Calculated properties

| Crystal | System | Method | Remark | Result |
|---|---|---|---|---|
| a-InGaZnO (In:Ga:Zn = 1:1:4) | O atom (bonded to 1 Ga and 2 Zn; 3.46 Å from the defect) at an O vacancy holding one H (charge -1; as H on metal; the missing O was bonded to 1 In and 3 Zn; nearest metals Zn at 1.6 Å, Zn at 1.8 Å, In at 2.0 Å, Zn at 2.1 Å and Zn at 3.5 Å) | LAK on r²SCAN geometries | such values missed their lab check; a learned potential made the glass; it may ionize in a larger cell; metals trap two of the electrons, and in HSE06 such forms are almost never as stable as charge +1 | ¹⁷O QCC (C_Q) 4.67 MHz |
| a-In2O3 | O atom (bonded to 4 In; 3.38 Å from the defect) at interstitial H (charge +1; as a hydroxyl; nearest metals In at 2.5 Å, In at 2.6 Å, In at 2.7 Å, In at 2.8 Å and In at 3.0 Å) | HSE06 on r²SCAN geometries | such values missed their lab check; a learned potential made the glass | ¹⁷O QCC (C_Q) -3.56 MHz |
| amorphous InGaZnO4 (cooled at 270 K/ps) | O atom (bonded to 2 In and 1 Ga; 3.18 Å from the defect) at an O vacancy holding two H (charge 0; as two H on metals; the missing O was bonded to 3 Zn; nearest metals Zn at 1.6 Å, Zn at 2.1 Å, Zn at 2.3 Å, Zn at 3.1 Å and In at 3.7 Å) | DFT-r2SCAN | such values missed their lab check; a learned potential made the glass | ¹⁷O QCC (C_Q) 4.36 MHz; asymmetry parameter η of the electric field gradient tensor 0.55 |
| amorphous Ga-Zn oxide (Ga:Zn = 5:1) | O atom (bonded to 2 Ga and 1 Zn; 2.97 Å from the defect) at interstitial H (charge +1; as a hydroxyl; nearest metals Ga at 2.5 Å, Ga at 2.5 Å, Zn at 2.6 Å, Zn at 2.9 Å and Ga at 3.1 Å) | LAK on r²SCAN geometries | such values missed their lab check; a learned potential made the glass | ¹⁷O QCC (C_Q) 4.26 MHz |
| a-InGaZnO (In:Ga:Zn = 2:1:1) | O atom (neighbours In at 2.05 Å (which has 4 O), In at 2.07 Å (5 O), In at 2.12 Å (5 O); 2.22 Å from the defect) at an O vacancy (charge +2; the missing O was bonded to 2 In and 2 Ga; nearest metals In at 2.2 Å, In at 2.5 Å, Ga at 2.5 Å, Ga at 2.6 Å and In at 3.0 Å) | LAK on r²SCAN geometries | such values missed their lab check; a learned potential made the glass; includes a lasting rearrangement of the glass | ¹⁷O QCC (C_Q) 4.71 MHz; asymmetry parameter η of the electric field gradient tensor 0.54 |
| amorphous oxide of In and Ga in the atomic ratio 3:1 | O atom (bonded to 3 In and 1 Ga at 1.90 to 2.32 Å), undefected host, quenched structure no. 3 | HSE06 on r²SCAN geometries | such values missed their lab check; a learned potential made the glass | ¹⁷O QCC (C_Q) -2.23 MHz |
| amorphous oxide of In and Zn in the atomic ratio 1:5 | O atom (bonded to 4 Zn; 3.68 Å from the defect) at interstitial H (charge -1; as H on metal; nearest metals Zn at 1.6 Å, In at 2.1 Å, Zn at 2.6 Å, Zn at 3.2 Å and Zn at 3.2 Å) | DFT-r2SCAN | such values missed their lab check; a learned potential made the glass; usually not the lowest form at this charge | ¹⁷O QCC (C_Q) -1.67 MHz; asymmetry parameter η of the electric field gradient tensor 0.62 |
| amorphous In-Ga-Zn oxide (In:Ga:Zn = 4:2:3) | O atom (bonded to 2 In and 2 Zn; 2.62 Å from the defect) at an O vacancy holding one H (charge -1; as H on metal; the missing O was bonded to 3 In and 1 Zn; nearest metals In at 1.9 Å, In at 2.2 Å, In at 2.2 Å, In at 2.4 Å and Zn at 2.9 Å) | LAK on r²SCAN geometries | such values missed their lab check; a learned potential made the glass; it may ionize in a larger cell; metals trap two of the electrons, and in HSE06 such forms are almost never as stable as charge +1 | ¹⁷O QCC (C_Q) 2.69 MHz |
| amorphous oxide of Ga and Zn in the atomic ratio 1:2 | O atom (bonded to 1 Ga and 2 Zn; 3.08 Å from the defect) at an O vacancy holding one H (charge +1; as H on metal; the missing O was bonded to 4 Zn; nearest metals Zn at 1.8 Å, Zn at 2.0 Å, Zn at 2.5 Å, Zn at 3.0 Å and Ga at 3.0 Å) | LAK on r²SCAN geometries | such values missed their lab check; a learned potential made the glass | ¹⁷O QCC (C_Q) 4.66 MHz |
| a-InGaZnO (In:Ga:Zn = 1:2:1) | O atom (bonded to 2 In and 2 Zn; 3.78 Å from the defect) at an O vacancy holding two H (charge +2; as one H on metal and a hydroxyl; the missing O was bonded to 1 In, 2 Ga and 1 Zn; nearest metals Zn at 1.8 Å, In at 2.0 Å, Ga at 2.4 Å, Ga at 2.8 Å and Ga at 3.2 Å) | DFT-r2SCAN | such values missed their lab check; a learned potential made the glass; includes a lasting rearrangement of the glass | ¹⁷O QCC (C_Q) 1.46 MHz; asymmetry parameter η of the electric field gradient tensor 0.77 |
| amorphous oxide of In and Ga in the atomic ratio 1:2 | O atom (bonded to 3 Ga; 3.70 Å from the defect) at interstitial H (charge -1; as a hydroxyl; nearest metals Ga at 2.4 Å, In at 2.5 Å, In at 2.8 Å, Ga at 2.9 Å and Ga at 3.0 Å) | LAK on r²SCAN geometries | such values missed their lab check; a learned potential made the glass; it may ionize in a larger cell; metals trap two of the electrons, and in HSE06 such forms are almost never as stable as charge +1 | ¹⁷O QCC (C_Q) 5.97 MHz |
| amorphous In-Ga-Zn oxide (In:Ga:Zn = 1:4:1) | O atom (bonded to 3 Ga; 2.76 Å from the defect) at interstitial H (charge -1; as H on metal; nearest metals Ga at 1.6 Å, Ga at 2.5 Å, In at 2.7 Å, Ga at 2.9 Å and Ga at 3.4 Å) | HSE06 on r²SCAN geometries | such values missed their lab check; a learned potential made the glass; usually not the lowest form at this charge | ¹⁷O QCC (C_Q) 5.01 MHz |